Compound, Space group, Case, Functional, Remark, Result, expt.
rutile germania, -, "[001], [100] shear strain component = +4.5%", r2SCAN, -, calculated direct band gap 2.386 eV, "unstrained GeO2 (rutile, P42/mnm): band gap 4.68 eV"
CsRbLi4BiSb, Pmm2, at 8 GPa, PBEsol, -, calculated Eg 0.9 eV, -
epsilon-dititanium nitride, P42/mnm, +1.5% strain applied along the [110] axis, PBEsol, -, min. optical phonon freq. at Γ (imag. as negative) 76.72 cm^-1, -
rhombohedral ordered SnTe0.5S1.5, R-3m, -, PBEsol+D3(BJ), -, cell volume per atom 24 Å^3/atom, -
orthorhombic Ge3 Pd3 Ti2 V1, Amm2, -, HSE03, not the ground state; doubtful, "near-Fermi-level density of states (DOS, window half-width ≈ 0.2 eV) 0.601 states/eV per atom", -
Ba2Ru4Ge2AsP, Amm2, -, HSE06, -, "near-Fermi-level density of states (DOS, window half-width ≈ 0.4 eV) 0.319 states/eV per atom; modulus of rigidity (Hill average) 56.57 GPa; VRH-averaged elastic modulus E 135.1 GPa; max. Γ phonon freq. (computed cell) 410.3 cm^-1; isotropic Poisson ratio (VRH) 0.194; speed of sound (longitudinal, polycrystalline) 4.458 km s⁻¹", -
rhombohedral Ir1 Na1 S2, R-3m, -, TASK, -, calculated direct band gap 1.855 eV, -
trigonal As3 Ga2 In2 P1, P3m1, -, LDA, -, cell volume per atom 24 Å^3/atom, -
monoclinic As1 Mg1 P1 Si1, Cc, -, rMS-RPBEl, -, formation enthalpy -0.4 eV/atom, -
Au2PdInSb, P3m1, -, SG4, -, formation enthalpy -0.1 eV/atom, -
hexagonal Ba1 Pd1 Sn1, P63/mmc, -, r2SCAN, -, K0 49 GPa, -
trigonal Al2 Ru3 Ti1, P-3m1, -, AM05, -, cell volume per atom 14 Å^3/atom, -